Simulation summary

hexagonal La2O3 [P-3m1], Hf on La's site next to a vacancy of O, charge -2, spin 3/2, on the O site with 4 La at a mean 2.39 Å, about C3v symmetry, nucleus: La with 7 O at 2.36 to 2.80 Å, 3.69 Å from the atom with the most spin
functional: HSE06 hybrid DFT
remark: hardly checked against measurements for such a metal; the ground state is unsure; the orbital term is left out, and may be large; the isotropic part lacks core polarization
isotropic ¹³⁹La hyperfine coupling a: 57.9 MHz
axial ¹³⁹La hyperfine coupling b (A∥ = a + 2b): 6.78 MHz